Calculated properties

We ran HSE06 ΔSCF on r²SCAN geometries on a hydroxyl's O at an O vacancy holding two H (charge +2) in amorphous InGaZnO4 of low density (5.53 g/cm³) (remark: a learned potential made the glass; some sites include a lasting rearrangement of the glass) and found that its 1-standard-deviation spread of the O 1s XPS chemical shift over 8 sites is 0.39 eV.
We ran LAK ΔSCF on r²SCAN geometries on a hydroxyl's O at interstitial H (charge -1; with two electrons trapped on metals) in amorphous In-Ga-Zn oxide (In:Ga:Zn = 1:3:6) (remark: a learned potential made the glass; some sites may ionize in a larger cell; some sites include a lasting rearrangement of the glass; most sites are probably less stable than at charge +1) and found that its 1-standard-deviation spread of the O 1s XPS chemical shift over 16 sites is 0.60 eV.